1. Ba<sub>2</sub>AuAs [No. 166]: DFT-HSE06 (remark: doubtful: it includes the strain energy of another functional's geometry) energy relative to the Fm-3m phase 27.38 meV/atom
2. ScNb2Mn3 [P4/mmm], at 8 GPa: DFT-r2SCAN (remark: doubtful: the cells may be in different spin or electronic states, so their differences needn't come from the stated change; without LO-TO splitting) top zone-centre optical mode 277 cm^-1
3. CsLaTe<sub>2</sub>O<sub>8</sub> [No. 164]: DFT-PBEsol Voigt–Reuss–Hill shear modulus 9.93 GPa, E<sub>Hill</sub> 24.80 GPa, stiffness matrix element C11 42.80 GPa, stiffness matrix element C12 22.67 GPa, stiffness matrix element C13 6.49 GPa
4. Ag2HgSnTe4 [I-42m]: PET-OMat-S (machine-learned potential) (remark: without LO-TO splitting) top zone-centre optical mode 168 cm^-1
5. La<sub>2</sub>SeSAt<sub>2</sub> [No. 8]: r2SCAN+D3(BJ) volume 37.7 Å³/atom
6. Mg<sub>3</sub>Y<sub>2</sub>Hf [No. 123]: DFT-r2SCAN bulk modulus B<sub>0</sub> 52 GPa
7. CsCuSe [Cmcm], -2.4% uniaxial strain along [100]: DFT-HSE06 theoretical minimum direct band gap 2.777 eV, total energy per atom referenced to zero strain 1.108 meV/atom, uniaxial stress (tension positive) -0.388 GPa
8. KNaZn<sub>2</sub>As<sub>2</sub> [No. 164]: DFT-PBEsol volume 23.4 Å³/atom
9. Zn<sub>2</sub>Si<sub>2</sub>PSb<sub>3</sub> [No. 5]: PBEsol0+SOC Debye temperature derived from elastic moduli 327.0 K
10. PbMgSnTe3 [Imm2]: DFT (LDA) theoretical E<sub>gap</sub> 0.00 eV
11. Sc<sub>2</sub>InAl<sub>3</sub>As<sub>6</sub> [No. 6]: DFT-HSE06 theoretical E<sub>gap</sub> 0.00 eV
12. Mg<sub>4</sub>BiSbN<sub>6</sub> [No. 8]: PET-MAD-S 1.6 (machine-learned potential) volume 14.1 Å³/atom